Simulation summary

crystal; functional; remark; result
non-crystalline Se45Si22Ge19S14; r2SCAN with HSE06's shift; "a learned potential made the glass; this method failed a lab check: Tauc gap, between like materials"; calculated Tauc-plot optical bandgap 1.991 eV
non-crystalline ZrO2-ZnO (molar ratio 72:28); r2SCAN with HSE06's shift; a learned potential made the glass; "calculated Tauc-plot optical bandgap 5.120 eV; n(633 nm) 2.142"
amorphous Si68B22Mg10 oxide; r2SCAN with HSE06's shift; a learned potential made the glass; "calculated Tauc-plot optical bandgap 7.388 eV; n(633 nm) 1.494"
non-crystalline Al2O3-SiO2-BaO (molar ratio 26.6:40.5:32.9); r2SCAN with HSE06's shift; a learned potential made the glass; "calculated Tauc-plot optical bandgap 5.902 eV; n(633 nm) 1.614"
non-crystalline Al2O3-SiO2-HfO2-Ta2O5 (molar ratio 37:39.1:15.9:8); r2SCAN with HSE06's shift; a learned potential made the glass; "calculated Tauc-plot optical bandgap 5.411 eV; n(633 nm) 1.717"
non-crystalline Ge48Se30Te15Sb7; r2SCAN with HSE06's shift; "a learned potential made the glass; this method failed a lab check: Tauc gap, between like materials"; calculated Tauc-plot optical bandgap 0.431 eV
amorphous Ti60Si20La14Hf6 oxide; r2SCAN with HSE06's shift; a learned potential made the glass; "calculated Tauc-plot optical bandgap 4.242 eV; n(633 nm) 2.144"
non-crystalline Te51Se37Ge12; r2SCAN with HSE06's shift; "a learned potential made the glass; this method failed a lab check: Tauc gap, between like materials"; calculated Tauc-plot optical bandgap 0.844 eV
amorphous In57Sn43 oxide; r2SCAN with HSE06's shift; a learned potential made the glass; "calculated Tauc-plot optical bandgap 2.084 eV; n(633 nm) 2.115"
non-crystalline TiO2-doped SiO2 (16 mol% TiO2); r2SCAN with HSE06's shift; a learned potential made the glass; "calculated Tauc-plot optical bandgap 5.444 eV; n(633 nm) 1.555"
non-crystalline Nb2O5-TiO2 (molar ratio 47.1:52.9); r2SCAN with HSE06's shift; a learned potential made the glass; "calculated Tauc-plot optical bandgap 4.041 eV; n(633 nm) 2.265"
non-crystalline SiO2-Y2O3-CaO (molar ratio 63.2:17:19.9); r2SCAN with HSE06's shift; a learned potential made the glass; "calculated Tauc-plot optical bandgap 6.464 eV; n(633 nm) 1.681"